Computed values

Task: estimate the transition-state theory on RPBE//r2SCAN+rVV10 result for the ligand transfer F* + Ga(CH3)3 → CH3* + GaF(CH3)2, which hands CH3 to a top Si atom (originally bonded to 3 O and 1 F) on amorphous-phase SiO<sub>2</sub>, θ(F) = 4.1 nm⁻² (cell area 1.45 nm²) (remark: r2SCAN+rVV10 missed its lab check on barriers; one patch of a glass that a learned potential made; the surface is metastable, as it has a lower form).
Answer: log10 of the rate of passing over the activation barrier in s⁻¹ per available site, gas reactant at 1 Torr, 150 °C -21.8, log10 of the rate of passing over the activation barrier in s⁻¹ per available site, gas reactant at 1 Torr, 250 °C -17.8 and log10 of the rate of passing over the activation barrier in s⁻¹ per available site, gas reactant at 1 Torr, 350 °C -15.1

Q: What does transition-state theory on RPBE//r2SCAN+rVV10 give for the etch step H2O2(g) → H2O (near the surface, with no covalent bond to it) + O (on the site's own Si and its neighbour Si), with the surface's Si-Si (the named bond) parted (the first reaction of H2O2 near the Si-Si chain bond of (*Si)(*SiH)2SiH) on hydrogen-terminated silicon (110) with one Si-H bond per top-layer atom (in-plane cell area of 1.25 nm²) (remark: r2SCAN+rVV10 missed its lab check on barriers; another bond may react more easily)?
A: The log₁₀[r(1 Torr, 25 °C)/s⁻¹] for reaction from the gas phase (r per free site) is -11.4, the log₁₀[r(1 Torr, 250 °C)/s⁻¹] for reaction from the gas phase (r per free site) is -5.1 and the log₁₀[r(1 Torr, 600 °C)/s⁻¹] for reaction from the gas phase (r per free site) is -1.5.

Task: estimate the transition-state theory on HSE06-D3(BJ)//r2SCAN+rVV10 with a ωB97M-V cluster correction result for the etch step (*Ge)SiH2F + HF(g) → *GeH + SiH2F2(g) (HF breaking the last Si-Ge back bond) on Ge(111), with one H on each top Ge atom (1.25 nm² cell) (remark: r2SCAN+rVV10 missed its lab check on barriers).
Answer: log₁₀[r(1 Torr, 25 °C)/s⁻¹] for reaction from the gas phase (r per free site) -17.9, log₁₀[r(1 Torr, 250 °C)/s⁻¹] for reaction from the gas phase (r per free site) -9.2, log₁₀[r(1 Torr, 600 °C)/s⁻¹] for reaction from the gas phase (r per free site) -4.5, log10 of the forward rate constant (s⁻¹) at 25 °C, starting from the adsorbed reactant -12.4 and log10 of the forward rate constant (s⁻¹) at 250 °C, starting from the adsorbed reactant -2.1

Q: What does transition-state theory on HSE06-D3(BJ)//r2SCAN+rVV10 with a CCSD(T) cluster correction give for the etch step (*N)2(*NH)SiF + H2O(g) → (*N)(*NH)SiF(OH) + *NH (H2O breaking the Si-N back bond (to *N)) on F/NH-terminated β-Si<sub>3</sub>N<sub>4</sub>(0001) (6.0 F/nm², 6.0 NH/nm²) (in-plane cell area of 1.50 nm²) (remark: r2SCAN+rVV10 missed its lab check on barriers)?
A: The log₁₀[r(1 Torr, 25 °C)/s⁻¹] for reaction from the gas phase (r per free site) is -24.6, the log₁₀[r(1 Torr, 250 °C)/s⁻¹] for reaction from the gas phase (r per free site) is -13.5, the log₁₀[r(1 Torr, 600 °C)/s⁻¹] for reaction from the gas phase (r per free site) is -7.4, the log10 of the forward rate constant (s⁻¹) at 25 °C, starting from the adsorbed reactant is -20.5, the log10 of the forward rate constant (s⁻¹) at 250 °C, starting from the adsorbed reactant is -7.3 and the log10 of the forward rate constant (s⁻¹) at 600 °C, starting from the adsorbed reactant is -0.2.